Computed values

Within rev-vdW-DF2, MoNb₂Zn in P4/mmm, #123 is found to have a calculated electronic band gap of 0.0 eV.
A neutral vacancy on the Pd sublattice (next to 1 Ge and 11 Pd) in GePd₈ in I4/mmm, #139 (27-atom cell, Pd-rich) was studied in PBEsol, where its energy of formation equals 1.5 eV.
A neutral vacancy on the Ag sublattice (site 1 of 3) in Ag₃Ba₅ in Fmmm, #69 (32-atom cell, Ba-rich) was studied in BEEF-vdW (remark: doubtful: it includes the strain energy of another functional's geometry), where its energy of formation equals 0.4 eV.
Within r2SCAN, the (1 0 0) surface plane of BaO₆Ru₂Sr in I4̄2m, #121 (5.6 Å film) is found to have a surface formation energy of 1.2 J/m2.
An atomically thin sheet of HfSeTe₃Zr in Cm, #8 (1 layer) was studied in r²SCAN+D3(BJ), where its work function φ equals 4.9 eV.
A Ti-for-Si substitution in fluorite-type CoSi₂ (1 in 16) was studied in SCAN+rVV10, where its electronic DOS in a window of about ±0.4 eV centered on the Fermi energy equals 0.383 states/eV per atom.
Within r²SCAN+SOC, a Ti-for-Zr substitution in Ag₂Rb₂S₂Se₂Zr in C2, #5 (1 in 4) (remark: doubtful: it includes the strain energy of another functional's geometry) is found to have a substitutional energy of 0.4 eV.
A W-for-Zr substitution in LaTe₃Zr in C2/m, #12 (1 in 6) was studied in MS1, where its electronic DOS in a window of about ±0.4 eV centered on the Fermi energy equals 0.384 states/eV per atom.